compound & space group & theory & heat of formation [eV/atom] \\
\hline
Ca2Pd2In & No. 15 & PET-OMAD-S (machine-learned potential) & -0.7 \\